Ni4Pt2Co (R3m) was studied in r²SCAN, where its density of states within about 0.2 eV of the Fermi level equals 0.887 states/eV per atom, its spin polarisation near the Fermi level equals -65.67 % and its largest spin moment on one atom equals 2.066 μB.